DFT results

intermetallic Ca2PdIn6 (space group P-3m1, trigonal) was studied in r2SCAN meta-GGA, where its spectral width of the hyperbolic regime equals 0.00 eV and its average interband ε₂ between 800 and 2500 nm equals 53. Within r2SCAN meta-GGA, GaAl5 (space group Cmmm) is found to have a spectral width of the hyperbolic regime of 0.00 eV and an average interband ε₂ between 800 and 2500 nm of 60. the calcium iridium platinum silicide Ca2Ir3PtSi4 (space group P-4m2, tetragonal) was studied in r2SCAN meta-GGA, where its spectral width of the hyperbolic regime equals 0.00 eV and its average interband ε₂ between 800 and 2500 nm equals 46. Within r2SCAN meta-GGA, Ba2SrCa (space group Pmmm) is found to have a spectral width of the hyperbolic regime of 0.00 eV and an average interband ε₂ between 800 and 2500 nm of 23.